## BaPd<sub>2</sub>Ga (P6<sub>3</sub>/mmc), (10-10) surface, 3.8 Å slab
HISS results
remark: doubtful: it includes the strain energy of another functional's geometry
surface energy: 1.06 J/m²

## LaAgSeTe (R-3m), (11-20) surface, 7.1 Å slab
HSE results
ionization energy: 4.91 eV

## InGa5AsSb5 (P2), neutral As-on-Sb antisite (site 2 of 3), 24-atom cell, from the pure elements
LDA results
remark: doubtful: it includes the strain energy of another functional's geometry
formation energy: 0.00 eV

## Li7TaO6 (R3), Al substituting for Li (site 1 of 3), 1 in 14
r²SCAN results
remark: doubtful: two programs disagree under PBEsol
largest spin moment on one atom: 1.233 μB